DFT results

With rev-vdW-DF2, we obtain for HI adsorbed on Mo(110) precovered with 1.7 C6H6 per nm² (1.75 nm² cell) a d$_{min}$(I–Mo), adsorbate I to surface Mo of 2.80 angstrom and a r(I–H) within the adsorbate of 1.81 angstrom.